{"compound": "RuH(PF3)2 adsorbed on Al-terminated RuAl(100)", "method": "rev-vdW-DF2", "closest Ru(ads)–Al(surf) contact [Å]": 2.52, "shortest Ru-Ru bond length at the adsorbate/surface interface [Å]": 3.04, "closest P(ads)–Al(surf) contact [Å]": 2.96, "closest H(ads)–Al(surf) contact [Å]": 1.82, "d_Ru–P of the adsorbed species [Å]": 2.19, "longest intra-adsorbate F-P bond length [Å]": 1.62}